DFT results

1. cubic Ca3 N1 Sb1 [Pm-3m, cubic], ion: N, by: vacancy, directions: 1: a learned potential (on structures that it relaxed and DFT didn't) migration barrier for N by vacancies along the easiest path, by a learned potential 3.74 eV